Computed values

Within r2SCAN+rVV10, the reaction [C2H3O2]* + Ru(EtCp)2 → EtCp* + [C2H3O2]Ru(EtCp) (Ru(EtCp)2 = bis(ethylcyclopentadienyl)ruthenium) at a full inhibitor layer of acetic acid (bound by AcOH + NH2* → C2H3O2* + NH3; 4.3 per nm²), less one molecule per cell, on a-Si3N4 surface bearing 4.3 NH2 groups and 4.3 NH groups per nm² (1.16 nm² surface unit cell) (remark: not checked against measurements; from a constrained structure, not a true saddle; its edge-sharing tetrahedra may be unusually reactive; one patch of a glass that a learned potential made; the slab has a lower form) is found to have an apparent barrier (transition state vs. separated reactants) of 4.37 eV and an Ea from the adsorbed state of 5.35 eV.
Cl atom loss from gaseous MoO2HCl to form MoO2H was studied in CCSD(T)//ωB97X-D3(BJ) (remark: not checked against measurements; some of this molecule's thresholds have a large triples correction), where its 0 K bond dissociation energy equals 4.51 eV.
A Ga atom (bonded to 4 O; 2.64 Å from the defect) at interstitial H (charge -1; as a hydroxyl; nearest metals Ga at 2.3 Å, Ga at 2.6 Å, In at 2.9 Å, Ga at 2.9 Å and Zn at 3.0 Å) in InGaZnO4 quenched into the amorphous state at 270 K ps⁻¹ was studied in r²SCAN (remark: not checked against measurements; a learned potential made the glass; metals trap two of the electrons, and in HSE06 such forms are almost never as stable as charge +1; includes a lasting rearrangement of the glass; without the cell's charged background, about 0.2 eV higher per unit of positive charge; with the core hole its sign may differ), where its initial-state ΔBE(Ga 1s) vs. the Ga mean in the defect-free film equals -0.02 eV and its initial-state Ga 1s core-level binding energy shift relative to the same atom in the defect-free structure equals -0.17 eV.
A surface Ir atom (bonded to 9 Ir, and to C of the adsorbate; 1.1 Å below the adsorbate-free surface's top heavy atom) beside intact adsorbed (1,3-cyclohexadiene)(methylcyclopentadienyl)iridium on (2×2)-O_fcc/Ir(111) at θ_O = 0.25 (θ = 0.98 nm⁻²) was studied in r2SCAN on r2SCAN+rVV10 geometries, where its ground-state QTAIM charge of Ir equals 0.07 e and its final-state Bader charge of Ir, including the core-hole charge equals -0.10 e.